| Crystal | Symmetry | Functional | Result |
|---|---|---|---|
| Ni21Hf8 | P-1, #2 | r²SCAN | average Bader volume of Hf 12.7 Å³; average Bader volume of Ni 13.1 Å³ |
| Zr2Hf3Ge3 | P63/mcm, #193 | r²SCAN | average Bader volume of Hf 17.8 Å³; average Bader volume of Zr 14.8 Å³; average Bader volume of Ge 23.8 Å³ |
| PtRu2Nb | P4/mmm, #123 | r²SCAN | average Bader volume of Nb 11.8 Å³; average Bader volume of Ru 14.9 Å³; average Bader volume of Pt 17.5 Å³ |
| Sc6BiTe5 | C2/m, #12 | r²SCAN+rVV10 | average Bader volume of Bi 39.7 Å³; average Bader volume of Sc 12.6 Å³; average Bader volume of Te 38.0 Å³ |
| LaScIn2 | P4/mmm | r²SCAN | average Bader volume of La 26.0 Å³; average Bader volume of Sc 13.8 Å³; average Bader volume of In 33.0 Å³ |
| Zn2NiY | Cmcm, #63 | r²SCAN | average Bader volume of Y 15.9 Å³; average Bader volume of Ni 17.5 Å³; average Bader volume of Zn 18.2 Å³ |
| V2CrNi9 | P4/mmm | r²SCAN | average Bader volume of V 9.0 Å³; average Bader volume of Cr 10.0 Å³; average Bader volume of Ni 11.5 Å³ |
| BaNa2Si4 | Ima2, #46 | r²SCAN | average Bader volume of Na 10.9 Å³; average Bader volume of Ba 28.9 Å³; average Bader volume of Si 33.4 Å³ |
| Ta3In2S6 | R32, #155 | r²SCAN | average Bader volume of In 31.3 Å³; average Bader volume of Ta 13.1 Å³; average Bader volume of S 23.4 Å³ |
| CaSc2Ga6 | P6/mmm | r²SCAN | average Bader volume of Ca 13.1 Å³; average Bader volume of Sc 12.6 Å³; average Bader volume of Ga 21.7 Å³ |
| BiSbSeBr | R-3m, #166 | r²SCAN+rVV10 | average Bader volume of Bi 23.9 Å³; average Bader volume of Sb 36.3 Å³; average Bader volume of Se 33.9 Å³; average Bader volume of Br 35.9 Å³ |
| CuIrZrHf | F-43m, #216 | r²SCAN | average Bader volume of Hf 13.8 Å³; average Bader volume of Zr 13.5 Å³; average Bader volume of Ir 26.2 Å³; average Bader volume of Cu 16.0 Å³ |
| Cr4Si4O13 | P-1 | r²SCAN+U | average Bader volume of Cr 9.7 Å³; average Bader volume of Si 2.8 Å³; average Bader volume of O 14.1 Å³ |
| C16H15BrN2O2 | Cc, #9 | r²SCAN+rVV10 | average Bader volume of C 9.0 Å³; average Bader volume of H 6.2 Å³; average Bader volume of O 17.5 Å³; average Bader volume of N 13.5 Å³; average Bader volume of Br 35.6 Å³ |
| Cs3AmF8 | I4/mmm | r²SCAN | average Bader volume of Cs 35.5 Å³; average Bader volume of Am 13.8 Å³; average Bader volume of F 15.6 Å³ |
| HfVPd14 | P4/mmm | r²SCAN | average Bader volume of Hf 11.8 Å³; average Bader volume of V 10.1 Å³; average Bader volume of Pd 15.7 Å³ |